Formula & Case & Theory & Remark & Result \\
\hline
polar orthorhombic (Pca21) Hf0.5Zr0.5O2 with Nb on 12.5% of the cation sites and N on 6.25% of the anion sites & stress-free, one quasi-random Hf14Zr14Nb4O60N4 cell, single domain, axis 1 the long one and 3 along the polarization as counted from fluorite & r²SCAN+rVV10 & not checked against measurements & piezoelectric coefficient e$_{33}$ -1.39 C/m²; piezoelectric coefficient e$_{31}$ -2.06 C/m²; piezoelectric coefficient e$_{32}$ -1.84 C/m²; piezoelectric coefficient e$_{15}$ -0.37 C/m²; piezoelectric coefficient e$_{24}$ 0.77 C/m² \\
amorphous Al$_{2}$O$_{3}$ surface bearing 7.2 OH groups per nm² & 2,2,6,6-tetramethyl-3,5-heptanedione (enol) adsorbed, 2.22 nm² cell & transition-state theory on ωB97M-V//r²SCAN+rVV10 & not checked against measurements; one patch of a glass that a learned potential made; the slab has a lower form & activation energy of non-dissociative desorption at 250 °C (Arrhenius) 1.45 eV; log10(k$_{des}$/s⁻¹) for molecular desorption at 150 °C 1.5; log10(k$_{des}$/s⁻¹) for molecular desorption at 250 °C 4.8; log10(k$_{des}$/s⁻¹) for molecular desorption at 350 °C 7.0; log10(k$_{des}$/s⁻¹) for molecular desorption at 450 °C 8.6 \\
clean Pt(111) surface & reaction HfCl4 → HfCl3* + Cl* at a full inhibitor layer of aniline (bound by aniline → aniline*; 1.8 per nm²), 1.67 nm² cell, gas at 10 Pa & transition-state theory on r²SCAN+rVV10 & not checked against measurements; from a constrained structure, not a true saddle; the top may be a constrained point on the way into the layer; with estimated vibrations & Arrhenius activation energy for reaction from the adsorbed state (250 °C) 0.32 eV; log10 of the frequency factor for reaction of the adsorbed molecule in s⁻¹ at 250 °C 13.5; log10(k/s⁻¹) from the adsorbed state at 250 °C 10.4; log10(k$_{rev}$/s⁻¹) at 250 °C 3.4; log10 of the forward turnover frequency in s⁻¹ at 250 °C, neglecting the reverse reaction 4.1 \\
the gas-phase dissociative electron attachment e⁻ + Mo(NtBu)2F2 → Mo(NtBu)F2 + NtBu⁻ & - & ωB97M-V//ωB97X-D3(BJ) & not checked against measurements; the double hybrid and the other functionals disagree & E$_{th}$ (thermochemical, 0 K) 4.06 eV \\